Calculated properties

| Compound | Space group | System | Theory | Remark | Result |
|---|---|---|---|---|---|
| Cu | Fm-3m | ordered alloy with P on 1 of 16 Cu sites, neutral Cu15P cell of symmetry Im-3m, in tension along [110], other stresses relaxed | RPBE | not checked against measurements; earlier instabilities weren't tested | tensile σ_ideal (first true-stress peak) 3.65 GPa; critical engineering strain εc at peak tensile stress 7.5 %; change in ideal tensile strength relative to the pure host -17.5 % |
| amorphous InGaZnO_x (In/Ga/Zn molar ratio 3/2/1) | - | In atom (bonded to 7 O; 3.88 Å from the defect) at an O vacancy holding one H (charge +1; as H on metal; the missing O was bonded to 1 In, 2 Ga and 1 Zn; nearest metals Ga at 1.8 Å, In at 2.0 Å, Ga at 2.6 Å, Zn at 3.1 Å and Ga at 3.2 Å) | r2SCAN | such values missed their lab check, which had only other elements; a learned potential made the glass; the sign means little, as η is near 1 | nuclear quadrupole interaction constant C_Q(¹¹⁵In) -260 MHz; electric field gradient asymmetry parameter 0.99 |
| amorphous InGaZnO_x (In/Ga/Zn molar ratio 1/1/4) | - | O atom (bonded to 2 In and 2 Zn; 3.10 Å from the defect) at interstitial H (charge -1; as a hydroxyl; nearest metals Zn at 2.5 Å, In at 2.6 Å, Zn at 2.9 Å, In at 2.9 Å and Zn at 3.4 Å) | r2SCAN | not checked against measurements; a learned potential made the glass; metals trap two of the electrons, and in HSE06 such forms are almost never as stable as charge +1; includes a lasting rearrangement of the glass; without the cell's charged background, about 0.2 eV higher per unit of positive charge; with the core hole its sign may differ | ΔEB(O 1s, initial state) with respect to the pristine-film O average -0.23 eV; initial-state chemical shift of the O 1s XPS binding energy from the same atom's defect-free value -0.02 eV |
| β-Ga₂O₃ | C2/m | O monovacancy neighboring an Al-for-Ga substitution, on the Ga site with 6 O neighbours at a mean 2.00 Å and the O site with 3 Ga neighbours at a mean 1.87 Å, net spin 1 μB at charge +1 and 0 μB at charge 0, in a metastable form at charge +1 | r2SCAN | one charge is never the lowest (negative U); the pair isn't bound at some charges; the host also self-traps holes; such barriers missed their lab check, and real ones can be far lower | Marcus barrier height for hole trapping at the defect with charge 0 0.00 eV |
| VN | P6̄m2 | Rh-for-N substitution, rich limits set by the pure elements or spontaneous vacancies, ignoring other compounds | RPBE on r²SCAN geometries | not checked against measurements; may not be converged with the cell's size | Rh impurity formation energy in the V-rich limit, referenced to bulk Rh 6.31 eV; Rh impurity formation energy in the N-rich limit, referenced to bulk Rh 8.26 eV |
| CH₃N* → CH₂N* + H* on the Al-terminated Ni₂Al₃(101̄1) surface | - | - | RPBE//rev-vdW-DF2 | - | ETS − EIS, with the adsorbed reactant as initial state 0.75 eV |
| vacant Ge site near the boundary between HfO₂ and a Ge(001) substrate | - | 4.7 Å into the Ge from interface 1, the upper (001) face of Ge against HfO2, at a site bonded to 4 Ge | HSE06 | one site in one model | net spin moment, q = +2 0.00 Bohr magnetons; smallest Ge-Ge interatomic distance across the vacant site (charge state +2) 3.47 Å |
| hydroxylated monoclinic HfO2(-111), with 2.3 terminal OH and 2.3 bridging OH per nm² | - | C atom (in C7H12HfNO; bonded to H, 2 C and Hf; one of 5 alike) of the adsorbed product of the step O-Hf(C5H5)(NMe2)2* + H2O → O-Hf(C5H5)(NMe2)(OH)* + HNMe2 (earlier: HfCp(NMe2)3 binds at O-H and loses NMe2 as HNMe2), coverage 0.76 per nm² | r²SCAN ΔSCF on r²SCAN+rVV10 geometries | not checked against measurements; the product may have lower forms | C 1s XPS chemical shift vs. C bonded to H, 2 C and Hf in the free HfCp(NMe2)3 molecule -0.04 eV |
| the reaction Ti(CH3)Cl3* → TiCl3* + CH3* on Al-terminated γ-TiAl(110) precovered with 8.8 H per nm² | - | 1.37 nm² cell | optB88-vdW//rev-vdW-DF2 | the same calculation in rev-vdW-DF2 missed its lab check on clean surfaces' barriers | ETS − EIS, with the adsorbed reactant as initial state 0.82 eV; ETS − E(gas-phase reactant) -1.73 eV; ΔETS relative to the clean surface (gas-phase reference for both) -0.06 eV |
| interstitial-type O defect near the boundary of non-crystalline Al₂O₃ on non-crystalline In₃GaZn₂O₈ | - | 2.4 Å into the amorphous In3GaZn2O8 from interface 1, bonded to 2 Ga + 1 O at charge +2, bonded to 2 Ga + 1 Zn at charge -2, Fermi level at the VBM of amorphous In3GaZn2O8, against O2 molecules | r2SCAN | one site in one model; not converged with the cell's size; its depth differs with its charge; not checked against measurements | E_f (q = -2) 2.31 eV |
| gaseous HfCp2(OMe)2 | - | name: bis(cyclopentadienyl)dimethoxohafnium | binary-encounter-Bethe (BEB) theory on G0W0 levels//ωB97X-D3(BJ) | not checked against measurements | total electron-impact ionization cross section at 70 eV 38.9 Å²; total electron-impact ionization cross section at 100 eV 37.9 Å²; total electron-impact ionization cross section at 200 eV 30.2 Å²; total electron-impact ionization cross section at 500 eV 17.7 Å²; total electron-impact ionization cross section at 1000 eV 10.8 Å² |
| diamond cubic Si | Fd-3m | Pt on Si's site next to interstitial Li, in its lowest form at each charge | DD-r²SCAN | the spin is unsure | acceptor ionization energy (0/−) 0.87 eV; pressure coefficient of the (0/-1) transition level relative to the valence band maximum 3 meV/GPa; rate of change with pressure of EC − ET for the (0/-1) level -20 meV/GPa |
| reaction Sc(Me-amd)3(g) + 3 SiH2I2(g) → ScSi(s) + 2 SiHI3(g) + 4 C2H2(g) + 4 HCN(g) + 19/2 H2(g) + N2(g) | - | Me-amd: N,N'-dimethylacetamidinate | RPBE//rev-vdW-DF2 | this method missed its lab check, putting depositions too far uphill | reaction energy (electronic) 18.08 eV; ΔrG at 200 °C, pi = 1 bar for every gas 4.91 eV; ΔrG at 300 °C, pi = 1 bar for every gas 2.67 eV; ΔrG at 400 °C, pi = 1 bar for every gas 0.40 eV |
| Co substituting for Ni at the Σ9 (221)[1-10] symmetric tilt grain boundary in CsCl-type NiAl | - | 4.06 solute atoms per nm² | LDA | a lower structure may exist; the solute's site lies off the boundary plane; the functionals differ on the solute's moment | m_Co, magnetic moment of the Co solute 0.00 Bohr magnetons |
| β-Ga₂O₃ (C2/m) containing P_Ga defects at 6.3×10²⁰ cm⁻³ (1.67% of all Ga sites) | - | periodic array of neutral dopants, site beside 4 O, at the undoped r2SCAN lattice, site symmetry m, no spin-orbit coupling | LAK on r²SCAN geometries | not checked against measurements | cell volume times rms matrix element of the dopant potential between conduction states separated by 0.56 Å⁻¹ and lying 0.92 eV from the band edge 9 eV Å³ |
| a-SiO₂ terminated by OH at an areal density of 4.1 nm⁻² | - | band of the rock of CH3 bonded to C (mixed with the C-C stretch of CH3 bonded to C; one mode per cell) at the reacting site before the step (O)2Hf(NEtMe)2* + H2O → (O)2Hf(NEtMe)(OH)* + HNEtMe (earlier: Hf(NEtMe)4 binds at O-H and loses NEtMe as HNEtMe, then the grafted group loses NEtMe as HNEtMe to another O-H), 1.5 nm² cell | r²SCAN+rVV10 | one small patch, and a learned potential made the glass | band composition (share of the assigned motion) 28 % |